{"compound": "tetragonal ZrTa2NbN4", "space_group": "P4mm", "system": "(110) face, t_film = 11.0 Å", "method": "DFT-r2SCAN", "average nearest-neighbor distance ⟨dNN⟩ [Å]": 2.146, "slab thickness d between the centres of the outermost atoms [Å]": 9.320, "minimum interatomic distance [Å]": 2.044}
{"compound": "Zr3FeAl3Si2", "space_group": "P-62m", "system": "(10-10) surface, 17.1 Å film", "method": "DFT-r2SCAN", "average nearest-neighbor distance ⟨dNN⟩ [Å]": 2.550, "slab thickness d between the centres of the outermost atoms [Å]": 15.65, "minimum interatomic distance [Å]": 2.476}